Computed values

Compound; System; Functional; Remark; Energy of the activated complex relative to the free gas and the bare glass [eV]; Activation energy relative to the molecule's lowest-energy state next to the bond [eV]
a-SiOₓ (x = 1.5, Si44O66 model); reaction Si-Si + H2O → Si-OH + H-Si of one molecule with one Si-Si bond, mean over 2 typical bonds; r²SCAN+rVV10; "barely checked against measurements; the glass is a bond-switching model; probably about 0.2 eV too low, to judge by coupled cluster on molecules; many such bonds gave no path"; 1.88; 2.44